Compound & System & Theory & Remark & Density of states N(E) averaged over approximately EF ± 0.2 eV [states/eV per atom] & Electron spin polarization in an energy window around EF [%] & Maximum spin magnetic moment on a single atom [Bohr magnetons] \\
\hline
Heusler VMn2Al(110) surface & 8.2 Å thick film & PBE & doubtful & 0.858 & -32.05 & 2.669 \\